Simulation summary

GaAl7As8 (space group C2/m), -0.75% uniaxial strain along [100]
functional: DFT-PBEsol
maximum distance from Al to its first-shell neighbors: 2.973 Å
⟨ε$_⊥$⟩: 0.203 %

Nb$_2$LiKO$_6$ (space group R32)
functional: DFT (LDA)
average electron effective mass: 0.47 m_0

Mn$_6$SrB$_4$ (space group P-3m1)
functional: DFT-PBE
total magnetic moment per atom: 1.06 Bohr magnetons per atom

In2AlN3 (space group P3m1), -2% biaxial strain in the (0001) plane
functional: AM05
remark: doubtful: the gap is so narrow that the bands may be inverted
hole effective mass m$_h$* harmonically averaged over directions: 0.188 m_0

CdInLi$_2$ (space group Fm-3m), at 2 GPa
functional: DFT-r2SCAN
computed E$_{gap}$: 0.00 eV

HfZrPb$_2$O$_6$ (space group Fm-3m)
functional: MACE-MPA-0 (machine-learned potential)
remark: without LO-TO splitting
top zone-centre optical mode: 800 1/cm

V$_2$NbTaN$_4$ (space group Pm), -1.5% uniaxial strain along [100]
functional: PET-OMat-S (machine-learned potential)
strain energy: 4.059 meV atom⁻¹
uniaxial stress σ (positive in tension): -8.682 GPa

Ni$_2$CoCrB$_4$ (space group Pm), -0.75% biaxial strain in the (001) plane
functional: MACE-MPA-0 (machine-learned potential)
atomic volume: 8.0 Å3/atom